Simulation summary

With LAK on r²SCAN geometries, we obtain for an O atom (bonded to 3 In and 1 Zn; 2.27 Å from the defect) at interstitial H (charge +1; as a hydroxyl; nearest metals Zn at 2.4 Å, Zn at 2.4 Å, Zn at 2.4 Å, In at 2.5 Å and In at 2.7 Å) in amorphous InZnO_x (In/Zn = 1/3) (remark: such values missed their lab check; a learned potential made the glass) a NQCC C_Q for ¹⁷O of 1.90 MHz. Calculations on an O atom (bonded to 2 In, 1 Ga and 1 Zn; 3.96 Å from the defect) at interstitial H (charge -1; as H on metal; nearest metals In at 1.9 Å, In at 1.9 Å, Ga at 2.8 Å, Ga at 2.8 Å and Zn at 3.2 Å) in glassy InGaZnO4 with HSE06 on r²SCAN geometries (remark: such values missed their lab check; a learned potential made the glass; usually not the lowest form at this charge; includes a lasting rearrangement of the glass) yield a NQCC C_Q for ¹⁷O of -3.59 MHz. Calculations on an O atom (bonded to 2 In and 1 Ga; 2.77 Å from the defect) at interstitial H (charge -1; as a hydroxyl; nearest metals In at 2.6 Å, In at 2.6 Å, Zn at 2.7 Å, Zn at 2.8 Å and Zn at 3.0 Å) in amorphous oxide with a metal composition of In:Ga:Zn = 2:1:2 with LAK on r²SCAN geometries (remark: such values missed their lab check; a learned potential made the glass; it may ionize in a larger cell; metals trap two of the electrons, and in HSE06 such forms are almost never as stable as charge +1; includes a lasting rearrangement of the glass) yield a NQCC C_Q for ¹⁷O of 5.52 MHz. With LAK on r²SCAN geometries, we obtain for an O atom (neighbours Zn at 1.88 Å (which has 3 O), Zn at 2.05 Å (5 O), In at 2.07 Å (4 O); H at 2.26 Å; 2.26 Å from the defect) at an O vacancy holding one H (charge -1; as H on metal; the missing O was bonded to 1 Ga and 2 Zn; nearest metals In at 1.6 Å, In at 1.8 Å, Zn at 1.9 Å, Zn at 3.5 Å and In at 3.6 Å) in amorphous oxide with a metal composition of In:Ga:Zn = 5:1:3 (remark: such values missed their lab check; a learned potential made the glass; it may ionize in a larger cell; metals trap two of the electrons, and in HSE06 such forms are almost never as stable as charge +1) a NQCC C_Q for ¹⁷O of 4.49 MHz and an electric-field-gradient (EFG) asymmetry η of 0.64. With HSE06 on r²SCAN geometries, we obtain for an O atom (bonded to 4 In; 3.27 Å from the defect) at an O vacancy holding one H (charge -1; as H on metal; the missing O was bonded to 1 In, 1 Ga and 1 Zn; nearest metals Zn at 1.9 Å, In at 2.2 Å, Ga at 2.4 Å, Ga at 3.0 Å and Ga at 3.4 Å) in amorphous oxide with a metal composition of In:Ga:Zn = 2:1:1 (remark: such values missed their lab check; a learned potential made the glass; metals trap two of the electrons, and in HSE06 such forms are almost never as stable as charge +1; includes a lasting rearrangement of the glass) a NQCC C_Q for ¹⁷O of -1.64 MHz. With r²SCAN with semicore states, we obtain for an O atom (bonded to 3 Ga at 1.83 to 1.95 Å) (the higher in coupling of 2 such) in glassy Ga2O3 (defect-free, melt-quenched sample 1) (remark: such values missed their lab check; a learned potential made the glass) a NQCC C_Q for ¹⁷O of 4.42 MHz. With LAK on r²SCAN geometries, we obtain for an O atom (bonded to 2 In, 1 Ga and 1 Zn; 3.56 Å from the defect) at an O vacancy (charge 0; the missing O was bonded to 2 In and 1 Zn; nearest metals In at 1.3 Å, In at 2.2 Å, Zn at 2.8 Å, Ga at 3.2 Å and In at 3.5 Å) in amorphous oxide with a metal composition of In:Ga:Zn = 3:1:1 (remark: such values missed their lab check; a learned potential made the glass; includes a lasting rearrangement of the glass) a NQCC C_Q for ¹⁷O of -3.97 MHz. With DFT (r2SCAN), we obtain for an O atom (bonded to 1 In and 3 Ga; to 3 Ga without the defect; 3.74 Å from the defect) at an O vacancy (charge 0; the missing O was bonded to 1 In and 2 Ga; nearest metals Ga at 1.4 Å, Ga at 2.0 Å, In at 2.1 Å, Ga at 3.4 Å and Ga at 3.4 Å) in amorphous InGaO_x (In/Ga = 1/2) (remark: such values missed their lab check; a learned potential made the glass) a NQCC C_Q for ¹⁷O of 2.43 MHz and an electric-field-gradient (EFG) asymmetry η of 0.83. With LAK on r²SCAN geometries, we obtain for an O atom (bonded to 1 In and 3 Zn at 1.96 to 2.14 Å) in amorphous In-Ga-Zn oxide (In:Ga:Zn = 2:1:3) (defect-free, quenched sample 1) (remark: such values missed their lab check; a learned potential made the glass) a NQCC C_Q for ¹⁷O of -1.96 MHz. Calculations on an O atom (bonded to 3 In; 3.36 Å from the defect) at an O vacancy (charge +2; the missing O was bonded to 2 In and 1 Zn; nearest metals In at 2.1 Å, Zn at 2.2 Å, In at 2.6 Å, In at 3.3 Å and In at 3.4 Å) in amorphous oxide with a metal composition of In:Ga:Zn = 10:1:1 with HSE06 on r²SCAN geometries (remark: such values missed their lab check; a learned potential made the glass) yield a NQCC C_Q for ¹⁷O of -3.52 MHz. Calculations on an O atom (bonded to 3 In and 1 Zn; 2.97 Å from the defect) at an O vacancy holding one H (charge +1; as H on metal; the missing O was bonded to 3 In and 1 Zn; nearest metals In at 2.0 Å, In at 2.3 Å, In at 2.5 Å, Zn at 2.6 Å and Zn at 2.6 Å) in amorphous InZnO_x (In/Zn = 1/1) with HSE06 on r²SCAN geometries (remark: such values missed their lab check; a learned potential made the glass) yield a NQCC C_Q for ¹⁷O of 1.61 MHz. Calculations on an O atom (bonded to 2 Ga and 1 Zn at 1.86 to 1.94 Å) in amorphous Ga-Zn oxide (Ga:Zn = 5:1) (defect-free, quenched sample 2) with HSE06 on r²SCAN geometries (remark: such values missed their lab check; a learned potential made the glass) yield a NQCC C_Q for ¹⁷O of 5.81 MHz. Calculations on an O atom (bonded to 2 In and 1 Zn; 2.40 Å from the defect) at interstitial H (charge -1; as H on metal; nearest metals In at 1.9 Å, In at 2.2 Å, In at 2.5 Å, In at 2.6 Å and Zn at 3.2 Å) in amorphous oxide with a metal composition of In:Ga:Zn = 4:1:1 with LAK on r²SCAN geometries (remark: such values missed their lab check; a learned potential made the glass; usually not the lowest form at this charge; includes a lasting rearrangement of the glass) yield a NQCC C_Q for ¹⁷O of 3.57 MHz. With DFT (r2SCAN), we obtain for an O atom (bonded to 1 In and 2 Ga at 1.85 to 2.11 Å) (the lower in coupling of 2 such) in amorphous oxide with a metal composition of In:Ga:Zn = 2:2:1 (defect-free, melt-quenched sample 5) (remark: such values missed their lab check; a learned potential made the glass) a NQCC C_Q for ¹⁷O of 4.45 MHz and an electric-field-gradient (EFG) asymmetry η of 0.56. With HSE06 on r²SCAN geometries, we obtain for an O atom (bonded to 2 Ga and 1 Zn; 3.91 Å from the defect) at interstitial H (charge -1; as H on metal; nearest metals Ga at 1.6 Å, Ga at 2.2 Å, Ga at 3.0 Å, Zn at 3.1 Å and Zn at 3.3 Å) in amorphous GaZnO_x (Ga/Zn = 1/1) (remark: such values missed their lab check; a learned potential made the glass; usually not the lowest form at this charge) a NQCC C_Q for ¹⁷O of 4.98 MHz. Calculations on an O atom (bonded to 2 Ga and 1 Zn at 1.86 to 2.04 Å) in amorphous oxide with a metal composition of In:Ga:Zn = 1:3:2 (defect-free, melt-quenched sample 1) with LAK on r²SCAN geometries (remark: such values missed their lab check; a learned potential made the glass) yield a NQCC C_Q for ¹⁷O of -3.35 MHz. Calculations on an O atom (bonded to 3 In and 1 Ga at 1.86 to 2.32 Å) in amorphous InGaO_x (In/Ga = 1/1) (defect-free, melt-quenched sample 1) with DFT (r2SCAN) (remark: such values missed their lab check; a learned potential made the glass) yield a NQCC C_Q for ¹⁷O of -2.75 MHz and an electric-field-gradient (EFG) asymmetry η of 0.35. Calculations on an O atom (bonded to 4 In; 3.41 Å from the defect) at an O vacancy (charge 0; the missing O was bonded to 3 In; nearest metals In at 1.7 Å, In at 2.0 Å, In at 2.1 Å, In at 3.7 Å and In at 3.7 Å) in amorphous InGaO_x (In/Ga = 3/1) with DFT (r2SCAN) (remark: such values missed their lab check; a learned potential made the glass; the structure isn't a minimum in HSE06; it may ionize in a larger cell) yield a NQCC C_Q for ¹⁷O of -1.17 MHz and an electric-field-gradient (EFG) asymmetry η of 0.13. Calculations on an O atom (bonded to 2 In and 2 Ga at 1.90 to 2.54 Å) in amorphous InGaO_x (In/Ga = 1/5) (defect-free, melt-quenched sample 1) with LAK on r²SCAN geometries (remark: such values missed their lab check; a learned potential made the glass) yield a NQCC C_Q for ¹⁷O of 3.88 MHz. With LAK on r²SCAN geometries, we obtain for an O atom (bonded to 3 In and 1 Zn; 2.81 Å from the defect) at an O vacancy holding one H (charge +1; as H on metal; the missing O was bonded to 4 In; nearest metals In at 2.1 Å, In at 2.3 Å, In at 2.3 Å, In at 2.5 Å and Ga at 3.5 Å) in amorphous oxide with a metal composition of In:Ga:Zn = 3:1:2 (remark: such values missed their lab check; a learned potential made the glass) a NQCC C_Q for ¹⁷O of 3.60 MHz. With LAK on r²SCAN geometries, we obtain for an O atom (bonded to 1 In, 1 Ga and 1 Zn; 3.29 Å from the defect) at an O vacancy (charge +2; the missing O was bonded to 1 Ga and 2 Zn; nearest metals Zn at 1.9 Å, Zn at 2.1 Å, Ga at 2.6 Å, Ga at 3.1 Å and Zn at 3.2 Å) in amorphous oxide with a metal composition of In:Ga:Zn = 1:1:2 (remark: such values missed their lab check; a learned potential made the glass) a NQCC C_Q for ¹⁷O of 5.66 MHz. With HSE06 on r²SCAN geometries, we obtain for an O atom (bonded to 2 In and 2 Zn at 2.06 to 2.14 Å) in amorphous In-Ga-Zn oxide (In:Ga:Zn = 1:2:1) (defect-free, quenched sample 3) (remark: such values missed their lab check; a learned potential made the glass) a NQCC C_Q for ¹⁷O of 1.95 MHz. With DFT (r2SCAN), we obtain for an O atom (neighbours Zn at 1.85 Å (which has 3 O), Zn at 1.90 Å (4 O), Zn at 1.94 Å (4 O); 2.64 Å from the defect) at an O vacancy holding one H (charge +1; as H on metal; the missing O was bonded to 1 In, 1 Ga and 1 Zn; nearest metals Ga at 2.0 Å, Zn at 2.3 Å, In at 2.7 Å, Zn at 3.3 Å and Zn at 3.5 Å) in amorphous oxide with a metal composition of In:Ga:Zn = 1:3:6 (remark: such values missed their lab check; a learned potential made the glass; includes a lasting rearrangement of the glass) a NQCC C_Q for ¹⁷O of 3.96 MHz and an electric-field-gradient (EFG) asymmetry η of 0.80. Calculations on an O atom (bonded to 4 Zn; 3.51 Å from the defect) at an O vacancy (charge 0; the missing O was bonded to 4 Zn; nearest metals Zn at 1.5 Å, Zn at 1.5 Å, Zn at 1.8 Å, Ga at 2.9 Å and Zn at 3.0 Å) in amorphous GaZnO_x (Ga/Zn = 1/2) with HSE06 on r²SCAN geometries (remark: such values missed their lab check; a learned potential made the glass) yield a NQCC C_Q for ¹⁷O of -1.85 MHz.